First-principles data

When a vacuum-separated Hf<sub>0.5</sub>Zr<sub>0.5</sub>O<sub>2</sub> (100) slab containing 3 cation planes and constructed from the tetragonal structure (space group P42/nmc) (indexed on a 3.6 × 3.6 × 5.2 Å cell, Hf and Zr in alternate planes, bare) is calculated with HSE06 on r²SCAN+rVV10 geometries (remark: not checked against measurements), the parent-crystal ΔE vs. bulk monoclinic (P21/c) is 124.3 meV per cation.
We ran r²SCAN on r²SCAN+rVV10 geometries on a free-standing (110) film of 4 cation layers cut from tetragonal (P42/nmc) ZrO2 (indexed on a 3.6 × 3.6 × 5.2 Å cell, with 2 × (O replaced by 2 F) on each face per 26 Å² cell) (remark: not checked against measurements) and found that its parent-crystal ΔE vs. bulk monoclinic (P21/c) is 79.8 meV per cation.